Crystal & Space group & Case & Theory & Result \\
\hline
MoVSe2Te2 & Pm & sheet, 1 layer & rVV10 & cleavage energy 0.50 J/m² \\
monoclinic NiAu$_2$ & C2/m & - & EAM (force field) & lowest optical phonon at the zone centre (negative if imaginary) 49.88 cm⁻¹ \\